Simulation summary

tetragonal LaOF (P4/nmm), holes by HSE06 + spin-orbit coupling -> (S²σ/τ)_max at T = 300 K 36 ×10¹⁰ W/(m K² s), (S²σ/τ)_max at T = 600 K 56 ×10¹⁰ W/(m K² s), (S²σ/τ)_max at T = 900 K 61 ×10¹⁰ W/(m K² s)
Al2HfO5 (Cmcm, no. 63), electron carriers by HSE06 + spin-orbit coupling -> maximum PF/τ at 300 K with a Seebeck coefficient of at least 100 μV/K in magnitude 5.4 ×10¹⁰ W/(m K² s)
Ca2PtO4 (Cmmm, no. 65), electron carriers by r2SCAN + spin-orbit coupling -> (S²σ/τ)_max at T = 300 K 18 ×10¹⁰ W/(m K² s), (S²σ/τ)_max at T = 600 K 33 ×10¹⁰ W/(m K² s), (S²σ/τ)_max at T = 900 K 40 ×10¹⁰ W/(m K² s)
cubic antiperovskite lithium oxide bromide, electron carriers by r2SCAN + spin-orbit coupling -> (S²σ/τ)_max at T = 300 K 11 ×10¹⁰ W/(m K² s), (S²σ/τ)_max at T = 600 K 33 ×10¹⁰ W/(m K² s), (S²σ/τ)_max at T = 900 K 66 ×10¹⁰ W/(m K² s)